- KHCl$_{2}$ (R$\bar{3}$m, No. 166), at the lattice parameters of KHBr$_{2}$: HISS computed band gap E$_{g}$ 6.83 eV
- Li6TaBiO8 (Fmm2), -3% uniaxial strain along [010]: SCAN+rVV10 computed band gap E$_{g}$ 2.75 eV
- Ti$_{3}$Cu$_{2}$NiGa$_{2}$Al (Amm2, No. 38): BEEF-vdW computed band gap E$_{g}$ 0.00 eV
- Ta$_{3}$GeN (Cmcm, No. 63): HSE06 computed band gap E$_{g}$ 0.00 eV